DFT results

At the r²SCAN level, monoclinic lithium tetrahydroberyllate (Li2BeH4) [Pc] (NM calculation) shows a density ρ of 0.70 g/cm3 and a cohesive energy (E_coh) of 2.65 eV atom⁻¹.

According to r²SCAN, trigonal BaGaSiH [P3m1] has a density ρ of 4.72 g/cm3, an E_hull (compound itself excluded from the hull) of -10 meV atom⁻¹ and a cohesive energy (E_coh) of 3.50 eV atom⁻¹.

At the r²SCAN level, monoclinic W(PO4)N [Cc] shows a density ρ of 5.46 g/cm3, an E_hull (compound itself excluded from the hull) of 46 meV atom⁻¹ and a cohesive energy (E_coh) of 5.81 eV atom⁻¹.

According to r²SCAN, orthorhombic Pt8Si [Cmmm] has a density ρ of 19.05 g/cm3, a cohesive energy (E_coh) of 5.82 eV atom⁻¹ and a density of states at the Fermi level of 1.13 per eV per atom.

At the r2SCAN+rVV10 level, Na2O2 [Immm] shows a density ρ of 2.54 g/cm3, an E_hull (compound itself excluded from the hull) of 14 meV atom⁻¹ and a cohesive energy (E_coh) of 3.21 eV atom⁻¹. Experimentally, Na2O2 (P-62m) has a density of 2.55 g/cm³ (293 K).

According to r2SCAN+D4, beta-oxalic acid (C2H2O4) has a density ρ of 2.04 g/cm3 and an E_hull (compound itself excluded from the hull) of 100 meV atom⁻¹.

According to r²SCAN, Cs2AgCl [P4/mmm] has a density ρ of 4.32 g/cm3, an E_hull (compound itself excluded from the hull) of 67 meV atom⁻¹ and a cohesive energy (E_coh) of 2.44 eV atom⁻¹.

According to r2SCAN+rVV10, tetragonal ordered Rb0.5Na0.5H [P4/nmm] has a density ρ of 2.28 g/cm3, an E_hull (compound itself excluded from the hull) of 17 meV atom⁻¹ and a cohesive energy (E_coh) of 1.93 eV atom⁻¹.